Computed values

With ωB97M-V//ωB97X-D3(BJ), we obtain for the gas-phase silylation Nb((CH3)3CN)(N(CH3)2)3 + SiH4 → Nb((CH3)3CN)(N(CH3)2)2(SiH3) + HN(CH3)2 (remark: not checked against measurements) a ΔH‡(298 K) relative to separated reactants on the singlet surface of 116.7 kJ/mol.

With r²SCAN-D4//PBE0-D3(BJ), we obtain for the gas-phase reaction vtms → Si(CH2)(CH3)(CHCH2) + CH4 (vtms: vinyltrimethylsilane, SiC5H12) (remark: the same calculation in ωB97M-V missed its lab check on main-group barriers) an Eyring activation enthalpy at 298 K (single step) of 350.0 kJ/mol.

Calculations on the gas-phase reaction MoO2Br2 + SiH4 → MoO2HBr + SiH3Br with r²SCAN-D4//PBE0-D3(BJ) (remark: not checked against measurements) yield a one-step barrier height in enthalpy at 298 K with respect to the free reactants of 106.9 kJ/mol.

With r²SCAN-D4//ωB97M-V, we obtain for the gas-phase reaction WBr4 + H2 → WHBr3 + HBr (remark: not checked against measurements; the saddle lies below the separated products; oxidative addition wasn't searched) a one-step barrier height in enthalpy at 298 K with respect to the free reactants of 106.5 kJ/mol.

Calculations on the gas-phase reaction Ni(CH2CHCH2)Cp → Ni + cyclo[CH(CH2CHCH2)CHCHCHCH] with optB88-vdW//PBE0-D3(BJ) (remark: the same calculation in ωB97M-V missed its lab check on main-group barriers; the saddle lies below the separated products; the products need a change of spin) yield an Eyring activation enthalpy at 298 K (single step) of 167.3 kJ/mol.

With PBE0-D3(BJ), we obtain for the gas-phase reaction SiH3(CF3) → SiH2 + CHF3 (remark: the same calculation in ωB97M-V missed its lab check) a one-step enthalpy of the transition state relative to the reactants at 298 K of 289.0 kJ/mol and a S$_{TS}$ − S$_{reactants}$ at 298 K and 1 bar, single step of 11 J/(mol K).

Calculations on the gas-phase reaction TiCl4 + H2S → TiCl3(SH) + HCl with r²SCAN-D4//PBE0-D3(BJ) (remark: not checked against measurements; the barrier from the reactants' complex may be much higher) yield a one-step barrier height in enthalpy at 298 K with respect to the free reactants of 71.4 kJ/mol.

Calculations on the gas-phase reaction Sc(Me-amd)3 → Sc(Me-amd)2(CH3) + CH3NCNCH3 (Me-amd: N,N'-dimethylacetamidinate) with r²SCAN+rVV10//PBE0-D3(BJ) (remark: the same calculation in ωB97M-V missed its lab check on main-group barriers; the saddle lies below the separated products; a bond opens before this saddle, over an unknown barrier) yield an Eyring activation enthalpy at 298 K (single step) of 231.5 kJ/mol.

Calculations on gas-phase abstraction from In(CH$_3$)$_3$ by OH to form In(CH$_2$)(CH$_3$)$_2$ and H$_2$O with PBE0-D3(BJ)//ωB97X-D3(BJ) (remark: the same calculation in ωB97M-V missed its lab check on activation energies) yield a ΔH‡(298 K) relative to separated reactants on the doublet surface of -62.2 kJ/mol.

With r²SCAN-D4//PBE0-D3(BJ), we obtain for the gas-phase reaction SiMe2(NMe2)2 → SiHMe2(NMe2) + MeN=CH2 (remark: not checked against measurements) a one-step enthalpy of the transition state relative to the reactants at 298 K of 306.9 kJ/mol.

Calculations on the gas-phase reaction Al(OtBu)3 + NH3 → Al(NH2)(OtBu)2 + tBuOH with r²SCAN-D4//PBE0-D3(BJ) (remark: not checked against measurements; the saddle lies below the separated products; the reactants first form a complex; the barrier from the reactants' complex may be much higher) yield a one-step barrier height in enthalpy at 298 K with respect to the free reactants of -44.9 kJ/mol.

With ωB97M-V//PBE0-D3(BJ), we obtain for the gas-phase reaction Si(NiPr2)(OMe)3 → Si(NHiPr)(OMe)3 + propene (remark: not checked against measurements) a one-step enthalpy of the transition state relative to the reactants at 298 K of 290.3 kJ/mol, a Gibbs free energy of activation at 298 K and 1 bar (one step) of 293 kJ/mol, a Gibbs free energy of activation at 500 K and 1 bar (one step) of 294 kJ/mol and a Gibbs free energy of activation at 700 K and 1 bar (one step) of 294 kJ/mol.

Calculations on the gas-phase reaction Sc(OEt)3 → ScH(OEt)2 + MeCHO with ωB97M-V//PBE0-D3(BJ) (remark: not checked against measurements; the saddle lies below the separated products) yield a one-step enthalpy of the transition state relative to the reactants at 298 K of 142.6 kJ/mol, a Gibbs free energy of activation at 298 K and 1 bar (one step) of 150 kJ/mol, a Gibbs free energy of activation at 500 K and 1 bar (one step) of 154 kJ/mol and a Gibbs free energy of activation at 700 K and 1 bar (one step) of 157 kJ/mol.

With ωB97M-V//PBE0-D3(BJ), we obtain for the gas-phase reaction Ir(MeCp)(C2H4)2 + NH3 → Ir(NH2)(C2H4)2 + MeCpH (remark: not checked against measurements; the saddle lies below the separated products; the barrier from the reactants' complex may be much higher) a one-step barrier height in enthalpy at 298 K with respect to the free reactants of 166.9 kJ/mol, an activation Gibbs energy ΔG‡ at 298 K and 1 bar for a single step, with separated reactants as the zero of energy of 217 kJ/mol, an activation Gibbs energy ΔG‡ at 500 K and 1 bar for a single step, with separated reactants as the zero of energy of 251 kJ/mol and an activation Gibbs energy ΔG‡ at 700 K and 1 bar for a single step, with separated reactants as the zero of energy of 284 kJ/mol.

With r²SCAN-D4//ωB97X-D3(BJ), we obtain for the gas-phase proton-transfer reaction SiH$_3$N(CH$_3$)$_2$ + HCOOH → SiH$_3$OCHO + HN(CH$_3$)$_2$ (remark: the same calculation in ωB97M-V missed its lab check on activation energies; the saddle lies below the separated products) a ΔH‡(298 K) relative to separated reactants on the singlet surface of -41.3 kJ/mol.

With CCSD(T)//ωB97X-D3(BJ), we obtain for MoOCl$_3$ + NH$_3$ → Mo(NH$_2$)(OH)Cl$_3$ (addition, gas phase) (remark: not checked against measurements; its basis overbinds saddles with such heavy atoms, so the barrier is probably too low) a ΔH‡(298 K) relative to separated reactants on the doublet surface of 105.8 kJ/mol.

With ωB97M-V//ωB97X-D3(BJ), we obtain for the gas-phase addition MoO2F2 + HI → MoO(OH)F2I (remark: not checked against measurements) a ΔH‡(298 K) relative to separated reactants on the singlet surface of 59.4 kJ/mol.

Calculations on VOCl$_3$ + SiH$_4$ → V(SiH$_3$)(OH)Cl$_3$ (addition, gas phase) with PBE0-D3(BJ)//ωB97X-D3(BJ) (remark: not checked against measurements) yield a ΔH‡(298 K) relative to separated reactants on the singlet surface of 151.5 kJ/mol.

With PBE0-D3(BJ)//ωB97X-D3(BJ), we obtain for the gas-phase abstraction RhCl3 + SiCl3 → RhCl2 + SiCl4 (remark: the same calculation in ωB97M-V missed its lab check on activation energies; a ground state's spin is unsure) a ΔH‡(298 K) relative to separated reactants on the doublet surface of -36.9 kJ/mol.

Calculations on the gas-phase reaction SiCl3OCH(CH3)2 → CH3CHCH2 + SiCl3OH with rev-vdW-DF2//PBE0-D3(BJ) (remark: the same calculation in ωB97M-V missed its lab check on main-group barriers) yield an Eyring activation enthalpy at 298 K (single step) of 188.9 kJ/mol.

Calculations on the gas-phase proton-transfer reaction TiCl$_4$ + H$_2$O$_2$ → Ti(OOH)Cl$_3$ + HCl with CCSD(T)//ωB97X-D3(BJ) (remark: the same calculation in ωB97M-V missed its lab check on activation energies; its basis overbinds saddles with such heavy atoms, so the barrier is probably too low) yield a ΔH‡(298 K) relative to separated reactants on the singlet surface of 25.5 kJ/mol.

With ωB97M-V//ωB97X-D3(BJ), we obtain for the gas-phase oxidative addition Ir(Me-amd)(CO)2 + NH3 → IrH(Me-amd)(NH2)(CO)2 (Me-amd: N,N'-dimethylacetamidinate) (remark: this method missed its lab check on activation energies) a ΔH‡(298 K) relative to separated reactants on the singlet surface of 147.6 kJ/mol.

Calculations on the gas-phase reaction WF6 + SiF(OH)(OSiH3)2 → W(OSiF(OSiH3)2)F5 + HF (second reactant: a molecular model of a silanol beside a fluoride; surface modeled: silica) with PW6B95-D3(BJ)//ωB97X-D3(BJ) (remark: not checked against measurements) yield a ΔH‡(298 K) relative to separated reactants on the singlet surface of 49.1 kJ/mol.

With ωB97M-V//PBE0-D3(BJ), we obtain for the gas-phase reaction SiH3(NSi2H6) + HF → SiH3F + disilazane (NSi2H6: disilylamido) (remark: not checked against measurements; the barrier from the reactants' complex may be much higher) a one-step barrier height in enthalpy at 298 K with respect to the free reactants of 55.9 kJ/mol, an activation Gibbs energy ΔG‡ at 298 K and 1 bar for a single step, with separated reactants as the zero of energy of 98 kJ/mol, an activation Gibbs energy ΔG‡ at 500 K and 1 bar for a single step, with separated reactants as the zero of energy of 127 kJ/mol and an activation Gibbs energy ΔG‡ at 700 K and 1 bar for a single step, with separated reactants as the zero of energy of 156 kJ/mol.